Simulation summary

DFT (r2SCAN) predicts that the (101) surface of ZnCoPdO4 (Imma) (ending in Zn over 3 O, from the bulk band edges) has an IP of 5.73 eV.
DFT (r2SCAN) gives the tetragonal TiCu2Rb2S4(101) surface (No. 132) (terminated by S over S) a surface energy σ of 0.61 J m-2.
DFT (r2SCAN) predicts that the (10-10) surface of La3Al4Ge6 (P-3m1) (ending in AlGe2 (out of Al2Ge3) over AlGe2 (out of Al2Ge3) and 3 La and, on the other side, ending in AlGe (out of Al2Ge3) over AlGe (out of Al2Ge3) and 3 La) has a mean specific surface energy of 0.93 J m-2 and a mean tensile surface stress averaged over in-plane directions of 1.2 N/m.
DFT (r2SCAN) gives a random alloy of BaTi0.238Zr0.762O3 (No. 221) a formation energy per atom of -3.55 eV/atom.
hybrid DFT (HSE06) predicts that a F_S center in argyrodite Ag8GeS6 (site 4a: 0.24 0.73 0.11) has a (0/+1) defect level above the top of the valence band of 1.52 eV and a (0/+1) defect level below the bottom of the conduction band of 0.01 eV.
hybrid DFT (HSE06) predicts that Sr vacancy in SrCa8As6 (R-3) has a (−1/0) defect level above the top of the valence band of 0.04 eV, a (−1/0) defect level below the bottom of the conduction band of 2.01 eV, a (−2/−1) defect level above the top of the valence band of 0.16 eV and a (−2/−1) defect level below the bottom of the conduction band of 1.89 eV.
hybrid DFT (HSE06) gives the (001) surface of BaSrSn (Pnma) (ending in Ba over Sn, from the bulk band edges) an electron affinity of 1.88 eV.
r2SCAN with HSE06 band edges gives N on F's site in Ca2NF (Fd-3m) (remark: further charges may be stable) an E_ZPL (electron capture, initial charge -1) of 1.65 eV, a lattice reorganization energy λ (e⁻ capture, initial q = -1) of 0.59 eV, a mean phonon energy ħω for electron capture at q = -1 of 52 meV, a lower limit of the Huang-Rhys parameter for electron capture at q = -1 of 11.3, a classical activation energy for non-radiative electron capture by a centre of charge -1 of 0.48 eV and a luminescence band maximum for radiative capture of an electron by the defect with charge -1 of 1.06 eV.
r2SCAN with HSE06 band edges predicts that a V_In center in tetragonal InZn2AgS4 (No. 121) (remark: further charges may be stable) has a (+1/+2) defect level above the top of the valence band of 0.42 eV, a (+1/+2) defect level below the bottom of the conduction band of 1.76 eV, a (0/+1) defect level above the top of the valence band of 0.84 eV, a (0/+1) defect level below the bottom of the conduction band of 1.33 eV, a (−1/0) defect level above the top of the valence band of 1.00 eV and a (−1/0) defect level below the bottom of the conduction band of 1.18 eV.
DFT (r2SCAN) predicts that the cubic Zn20Fe2Zr(100) surface (No. 227) (terminated by 2 Zn over ZrZn4) has an electron work function of 4.01 eV.
hybrid DFT (HSE06) gives the α-W2YKO8(110) surface (terminated by O over 2 O, from the bulk band edges) an electron affinity of 2.86 eV.
DFT (r2SCAN) gives the B2 InPd(111) surface (terminated by half a layer of Pd over In) an isotropic surface stress f (tensile positive) of 2.3 N/m.
r2SCAN+rVV10 with HSE06 band edges predicts that Pb on Bi's site in Bi3GaS6 (Cmc21) (site 8b at 0.19 0.4 0.07, in the growth that favours it most) has a formation energy E_f of the defect with charge +3 for a Fermi level at the top of the valence band of -1.33 eV, a formation energy E_f of the defect with charge +2 for a Fermi level at the top of the valence band of -0.63 eV, a formation energy E_f of the defect with charge +1 for a Fermi level at the top of the valence band of -0.26 eV, a formation energy E_f of the defect with charge 0 for a Fermi level at the top of the valence band of 1.33 eV and a formation energy E_f of the defect with charge -1 for a Fermi level at the top of the valence band of 1.51 eV.
DFT (r2SCAN) gives the orthorhombic Sc4O4S3(102) surface (No. 38) (terminated by half a layer of S over O) a mean specific surface energy of 1.05 J m-2 and a mean tensile surface stress averaged over in-plane directions of 1.8 N/m.
r2SCAN+rVV10 predicts that the (100) surface of TlSe-type InGaTe2 (I4/mcm) (ending in Te over InGa) has a surface energy σ of 0.31 J m-2.
r2SCAN with HSE06 band edges predicts that Br on S's site in IrS2 (Pnma) (site 4c at 0.49 0.25 0.72) (remark: further charges may be stable) has a (0/+1) defect level above the top of the valence band of 1.08 eV and a (0/+1) defect level below the bottom of the conduction band of 0.06 eV.
DFT (r2SCAN) gives the orthorhombic V2CaBaO7(101) surface (No. 62) (terminated by 2 O over Ca, from the bulk band edges) an IP of 7.26 eV.
DFT (r2SCAN) predicts that the (01-12) surface of LaRhF6 (R-3) (ending in F over 2 F) has an isotropic surface stress f (tensile positive) of 1.4 N/m.
r2SCAN with HSE06 band edges gives a F_Se center in hexagonal Hf2N2Se (No. 194) a (0/+1) defect level above the top of the valence band of 1.46 eV and a (0/+1) defect level below the bottom of the conduction band of 0.01 eV.
DFT (r2SCAN) gives C on O's site next to Zr on In's site in bixbyite In2O3 (Ia-3) (remark: C_O–Zr_In(+2) has rearranged away from the named sites) a metastable (+2/+3) defect level above the top of the valence band of 1.20 eV and a metastable (+1/+2) defect level above the top of the valence band of 1.76 eV.
r2SCAN+rVV10 with HSE06 band edges gives an Al_Zn center in rhombohedral ordered Cd0.5Zn0.5Te (No. 160) (under the most favorable growth conditions for the defect) a ΔH_f (E_F = E_VBM + E_g/2) of 0.09 eV.
DFT (r2SCAN) gives interstitial iron (Fe_i) diffusion in β-Si3N4 (charge state 0, unpaired electrons: 2) (remark: this method missed its lab check) a diffusion barrier along [0 0 1] of 0.37 eV.
r2SCAN with HSE06 band edges gives a Si_Al center in chalcopyrite AlCuSe2 (No. 122) (under the most favorable growth conditions for the defect) (remark: further charges may be stable) a formation energy E_f of the defect with charge +1 for a Fermi level at the top of the valence band of -0.26 eV, a formation energy E_f of the defect with charge 0 for a Fermi level at the top of the valence band of 1.57 eV, a formation energy E_f of the defect with charge -1 for a Fermi level at the top of the valence band of 3.27 eV and a formation energy E_f of the defect with charge -2 for a Fermi level at the top of the valence band of 6.33 eV.
hybrid DFT (HSE06) gives the Ca_Ga–Hf_Ga center in β-Ga2O3 (No. 12) an E_bind (positive = bound) for Fermi level at the host's own trapped hole's level of 0.07 eV, an E_bind (positive = bound) for Fermi energy at mid-gap of 0.55 eV, an E_bind (positive = bound) for Fermi energy at the conduction band edge of 0.55 eV and an E_bind (positive = bound) for neutral defects of 3.97 eV.